crystal & space group & system & method & remark & result \\
\hline
PdNiSi₂ & Pmc2₁ & -3% biaxial strain in the (100) plane & PBE & - & density of states within about 0.2 eV of the Fermi level 0.239 states/eV per atom; energy relative to the unstrained cell 14.89 meV/atom; mean in-plane stress, positive in tension -5.590 GPa \\
In2GaP2Bi & P3m1 & -1.5% biaxial strain in the (0001) plane, other dimensions held & LDA & - & density of states within about 0.2 eV of the Fermi level 0.029 states/eV per atom; energy relative to the unstrained cell 5.802 meV/atom; mean in-plane stress, positive in tension -2.423 GPa \\
MnFePtCo₅ & Pmmm & -1.2% uniaxial strain along [001] & BLYP & - & density of states within about 0.2 eV of the Fermi level 1.505 states/eV per atom; spin polarisation near the Fermi level -3.52 %; largest spin moment on one atom 2.498 μB \\
TaNbGa6 & P4/mmm & - & WC & - & density of states within about 0.2 eV of the Fermi level 0.159 states/eV per atom \\
WTiSi₂ & Pmm2 & - & PBE & - & density of states within about 0.2 eV of the Fermi level 0.409 states/eV per atom; mean Fermi velocity 5.862 10⁵ m/s \\
BaGeO₂S & P4/mmm & - & PBEsol & doubtful & density of states within about 0.2 eV of the Fermi level 0.240 states/eV per atom \\
WHfO4 & Cmmm & on the lattice of WRuO4 & LDA & - & density of states within about 0.2 eV of the Fermi level 0.532 states/eV per atom \\
B2 ruthenium monoaluminide & - & +2.4% biaxial strain in the (001) plane & WC & - & density of states within about 0.2 eV of the Fermi level 0.786 states/eV per atom; mean Fermi velocity 5.554 10⁵ m/s \\